1. spinel Al2CdSe4: DFT (PBEsol) crystal density 5.055 g cm⁻³, average distance from each atom to its closest neighbor 2.572 Å, cell length a 10.82 Å, avg. NN distance at the Al site (6 neighbors) 2.568 Å [experimental value: density = 5.13 g/cm³ (spinel, metastable high-pressure phase, X-ray density), a = 10.77 Å (spinel, phase made at 4.5 GPa and 400 C)]
2. CaSi (P6_3/mmc): DFT (PBE) crystal density 2.244 g cm⁻³, average distance from each atom to its closest neighbor 3.069 Å, cell length a 3.584 Å, cell length c 9.068 Å, smallest separation between any calcium atom and another atom 3.069 Å [experimental value: CaSi (orthorhombic, Cmcm): density = 2.32 g/cm³]